First-principles data

Experimentally, TiO2 (P42/mnm) has a band gap of 3.03 eV (rutile). M05 gives rutile TiO2 (P42/mnm) a theoretical largest eigenvalue gap in the neighborhood of the Fermi level of 4.223 eV and a theoretical electronic gap between occupied and empty levels of 4.223 eV.